At the DFT-r2SCAN level, an O atom (bonded to 2 In and 1 Ga at 1.85 to 2.17 Å) in reduced-density amorphous InGaZnO4 (ρ = 4.75 g cm⁻³) (pristine structure from quench run 8) (remark: such values missed their lab check; a learned potential made the glass) shows a C_Q(¹⁷O) of 5.73 MHz and an EFG asymmetry parameter η of 0.22.